DFT results

| Crystal | Case | Functional | Remark | Result |
|---|---|---|---|---|
| bare (0001) face of cobalt | tricarbonyl(trimethylenemethane)ruthenium adsorbed on a full inhibitor layer of aniline (bound by aniline → C6H6N* + ½ H2; 2.0 per nm²), slab cell with a surface area of 1.47 nm² | r2SCAN+rVV10 | not checked against measurements; it binds more strongly between the inhibitors; the inhibitors move aside, over an unknown barrier | molecular adsorption energy (negative if bound) -0.68 eV |
| defect of charge +2 consisting of holes self-trapped as a peroxide in an amorphous oxide of indium, gallium and zinc in the atomic ratio 3:2:1 | on atoms within a few Å of an O site of the highest valence state, which started with In bonds of 2.01, 2.04 and 2.11 Å, for EC − EF = 0, perfect film taken as zero | r2SCAN | a learned potential made the glass; not checked against measurements, and a related check on crystals missed; one site in one model | formation energy (charge +2) 2.38 eV |